{"formula": "monoclinic As2SSe2", "sg": "C2/m, monoclinic", "experimental value": "As2SSe2 (amorphous): optical gap = 1.94 eV", "xc": "evGW0@r2SCAN", "calculated band gap [eV]": 1.2}
{"formula": "rhombohedral Ga4C3", "sg": "R-3m, rhombohedral", "case": "-1.6% biaxial strain in the (0001) plane", "xc": "GGA-PBEsol", "lowest optical phonon at the zone centre (negative if imaginary) [cm⁻¹]": 96.45}
{"formula": "tetragonal Ca2RhCuN", "sg": "P4/mmm, tetragonal", "xc": "r2SCAN+D3(BJ)-ATM", "density of states within about 0.2 eV of the Fermi level [states/eV per atom]": 0.393}
{"formula": "tetragonal ZrTaSi", "sg": "I4/mmm, tetragonal", "case": "+3% shear strain between [001] and [100]", "xc": "GGA-PBEsol", "calculated band gap [eV]": 0.0}
{"formula": "tetragonal CrPb2", "sg": "I4/mmm, tetragonal", "xc": "HSE06 hybrid DFT", "remark": "not the ground state; doubtful: it relaxed to a cell whose proportions differ from the given one's by over 8%", "density of states within about 0.2 eV of the Fermi level [states/eV per atom]": 0.611, "spin polarisation near the Fermi level [%]": 7.31, "largest spin moment on one atom [μB]": 4.402}
{"formula": "orthorhombic RuRh3", "sg": "Pmmm, orthorhombic", "xc": "PET-OMAD-S (machine-learned potential)", "volume [Å³/atom]": 13}
{"formula": "Hf2NbGa", "sg": "P4/mmm", "xc": "PBEsol+DMFT", "largest lasting moment of a d shell in the paramagnet [μB]": 0.205, "largest instantaneous moment of a d shell [μB]": 1.737, "mass enhancement of the quasiparticles": 1.072}
{"formula": "rhombohedral CdZn3SeTe3", "sg": "R3m, rhombohedral", "xc": "PET-OMAD-S (machine-learned potential)", "lowest optical phonon at the zone centre (negative if imaginary) [cm⁻¹]": 29.72}
{"formula": "cubic Fr2LuAgBr6", "sg": "Fm-3m, cubic", "case": "-0.75% uniaxial strain along [110]", "xc": "r2SCAN meta-GGA", "density [g/cm³]": 5.698, "mean distance to the nearest neighbour [Å]": 2.991, "shortest distance from Ag to its first shell of neighbours [Å]": 2.858, "longest distance from Ag to its first shell of neighbours [Å]": 2.879, "mean transverse strain [%]": 0.239}
{"formula": "rhombohedral InAl4Sb3As2", "sg": "R3m, rhombohedral", "xc": "WC", "remark": "doubtful: it includes the strain energy of another functional's geometry", "formation energy [eV/atom]": -0.2}
{"formula": "tetragonal ordered Cd0.8Zn0.2Te", "sg": "I-4m2, tetragonal", "xc": "optB88-vdW", "volume [Å³/atom]": 35}
{"formula": "Y3PdAg2", "sg": "P4/mmm", "xc": "r2SCAN meta-GGA", "remark": "without LO-TO splitting", "highest zone-center phonon frequency [cm-1]": 161}
{"formula": "orthorhombic barium zinc oxide", "sg": "Cmcm, orthorhombic", "xc": "HSE06 hybrid DFT", "calculated band gap [eV]": 3.9}
{"formula": "trigonal Sc2MnNi2Sn", "sg": "P-3m1, trigonal", "xc": "GGA-PBEsol", "density of states within about 0.2 eV of the Fermi level [states/eV per atom]": 1.110, "spin polarisation near the Fermi level [%]": -57.59, "shear modulus (Hill average) [GPa]": 37.32, "Young's modulus (Hill average) [GPa]": 97.64, "elastic constant C11 [GPa]": 120.9, "elastic constant C12 [GPa]": 73.40}
{"formula": "tetragonal YMn2Ge2", "sg": "I4/mmm, tetragonal", "xc": "HSE06 hybrid DFT", "calculated band gap [eV]": 0.0}
{"formula": "hexagonal WC", "sg": "P-6m2", "case": "+2.25% shear strain between [0001] and [11-20]", "xc": "GGA-PBEsol", "density of states within about 0.2 eV of the Fermi level [states/eV per atom]": 0.148, "energy relative to the unstrained cell [meV/atom]": 5.236, "shear stress [GPa]": 7.232}
{"formula": "monoclinic HfTeSe", "sg": "C2/m, monoclinic", "case": "at 2 GPa", "xc": "rVV10", "remark": "without LO-TO splitting", "highest zone-center phonon frequency [cm-1]": 199}
{"formula": "rhombohedral Ge5C3", "sg": "R3m, rhombohedral", "xc": "MACE-MPA-0 (machine-learned potential)", "shear modulus (Hill average) [GPa]": 32.21, "Young's modulus (Hill average) [GPa]": 83.63, "elastic constant C11 [GPa]": 195.3, "elastic constant C12 [GPa]": 69.18, "elastic constant C13 [GPa]": 23.25, "elastic constant C33 [GPa]": 79.24}
{"formula": "CdZnTe2", "sg": "R3m", "xc": "GGA-PBEsol", "remark": "without LO-TO splitting", "highest zone-center phonon frequency [cm-1]": 185}
{"formula": "rhombohedral Eu2CuZn", "sg": "R3m, rhombohedral", "xc": "rVV10", "net magnetic moment [μB/atom]": 3.7}
{"formula": "LuZrGe4", "sg": "Pm", "xc": "PET-OMAD-S (machine-learned potential)", "volume [Å³/atom]": 19}
{"formula": "tetragonal CsKS", "sg": "P4/nmm, tetragonal", "xc": "HSE06 hybrid DFT", "volume [Å³/atom]": 36}
{"formula": "monoclinic Ga3AlN2P2", "sg": "Cm, monoclinic", "case": "-0.75% uniaxial strain along [010]", "xc": "GGA-PBEsol", "lowest optical phonon at the zone centre (negative if imaginary) [cm⁻¹]": 76.98}
{"formula": "orthorhombic AgCu2PS4", "sg": "Pmn2_1, orthorhombic", "case": "+2.4% uniaxial strain along [010], other dimensions held", "xc": "r2SCAN meta-GGA", "mean distance to the nearest neighbour [Å]": 2.195, "shortest distance from Cu to its first shell of neighbours [Å]": 2.296, "longest distance from Cu to its first shell of neighbours [Å]": 2.333}
{"formula": "monoclinic TeBr3", "sg": "Cm, monoclinic", "case": "at 1.5 GPa", "xc": "PET-OMat-S+D3(BJ) (machine-learned potential)", "lowest optical phonon at the zone centre (negative if imaginary) [cm⁻¹]": 36.91}
{"formula": "Fr4SeS5", "sg": "Cm", "xc": "r2SCAN+D4", "remark": "doubtful: it includes the strain energy of another functional's geometry", "formation energy [eV/atom]": -1.0}
{"formula": "monoclinic Pb2Sn2Se2STe", "sg": "Cm, monoclinic", "case": "+2% biaxial strain in the (001) plane", "xc": "HSE06 hybrid DFT", "lattice constant a [Å]": 14.72, "lattice constant b [Å]": 4.410, "lattice constant c [Å]": 7.389, "density [g/cm³]": 6.783, "shortest distance from Pb to its first shell of neighbours [Å]": 2.897, "longest distance from Pb to its first shell of neighbours [Å]": 3.353}
{"formula": "tetragonal MgCd2Be2Te5", "sg": "I-4m2, tetragonal", "case": "+2.25% shear strain between [001] and [110]", "xc": "mBEEF", "energy relative to the unstrained cell [meV/atom]": 1.267, "shear stress [GPa]": 0.584}
{"formula": "monoclinic plumbic oxide", "sg": "C2/m, monoclinic", "case": "+3% uniaxial strain along [010], other dimensions held", "xc": "PET-OMat-S (machine-learned potential)", "lowest optical phonon at the zone centre (negative if imaginary) [cm⁻¹]": 69.60}
{"formula": "Mg2Sb3As", "sg": "C2", "xc": "GGA-PBEsol", "remark": "doubtful", "mean electronic relative permittivity": 18.14, "long-wavelength refractive index (mean over directions)": 4.259}
{"formula": "trigonal Ba2CdH6", "sg": "P-3m1, trigonal", "xc": "GGA-PBEsol", "formation energy [eV/atom]": -0.4}
{"formula": "monoclinic TaP4", "sg": "C2/c, monoclinic", "xc": "GGA-PBEsol", "formation energy [eV/atom]": -0.4}